Calculated properties

According to r²SCAN, an In atom (neighbours O at 2.12, 2.25, 2.26, 2.28 and 2.30 Å; H at 1.90 Å; nearest metal Ga at 2.99 Å; 1.9 Å from the defect) at interstitial H (charge -1; as H on metal; nearest metals In at 1.9 Å, In at 1.9 Å, Zn at 2.9 Å, Ga at 3.1 Å and Zn at 3.7 Å) in amorphous InGaZnO4 quenched at 270 K/ps (remark: such values missed their lab check, which had only other elements; a learned potential made the glass; usually not the lowest form at this charge) has a QCC C_Q for In-115 of -238 MHz and an electric field gradient asymmetry parameter of 0.65.